crystal	system	theory	remark	result
initially bare Cu(100), after adsorbing 15.8 N per nm²	reaction N(g) → N(surface), 1.01 nm² cell	rev-vdW-DF2//r2SCAN+rVV10	r2SCAN+rVV10 missed its lab check; a rebuilt layer, which a real surface needn't reach	integral reaction energy at this coverage, averaged from zero coverage -4.30 eV
anatase TiO2(101) following replacement of oxygen by fluorine on the bare surface, 3.4 O/nm² removed and 2 F added per O	reaction O(surface) + F2(g) → 2 F(surface) + 1/2 O2(g), 1.16 nm² cell	RPBE//r2SCAN+rVV10	not checked against measurements	integral reaction energy at this coverage, averaged from zero coverage -4.09 eV
initially unpassivated aluminum (110) surface with fluorine adsorbed to an areal density of 4.4 atoms/nm²	reaction F(g) → F(surface), 0.90 nm² cell	RPBE//r2SCAN+rVV10	r2SCAN+rVV10 missed its lab check; a rebuilt layer, which a real surface needn't reach	integral reaction energy at this coverage, averaged from zero coverage -5.25 eV
fluorinated HfO2(-111) (monoclinic, rearranged, with F) following O → 2 F substitution at 0.8 sites/nm²	reaction O(surface) + F2(g) → 2 F(surface) + 1/2 O2(g), 1.31 nm² cell	RPBE//r2SCAN+rVV10	not checked against measurements; a rebuilt layer, which a real surface needn't reach	integral reaction energy at this coverage, averaged from zero coverage -4.11 eV
H-terminated Si(110) (one H per top Si atom) with 0.8 H per nm² replaced by Cl	reaction H(surface) + 1/2 Cl2(g) → Cl(surface) + 1/2 H2(g), 1.25 nm² cell	HSE06//r2SCAN+rVV10	r2SCAN+rVV10 missed its lab check on metals	integral reaction energy at this coverage, averaged from zero coverage -1.59 eV
hydroxylated bixbyite In2O3(111), with 3.4 bridging OH per nm², after adsorbing 1.1 HF per nm²	reaction HF(g) → HF(surface, split or whole), 1.78 nm² cell	HSE06//r2SCAN+rVV10	not checked against measurements; a rebuilt layer, which a real surface needn't reach	integral reaction energy at this coverage, averaged from zero coverage -1.42 eV; interval-averaged reaction energy (coverage from 0.6/nm² to the current coverage) -1.46 eV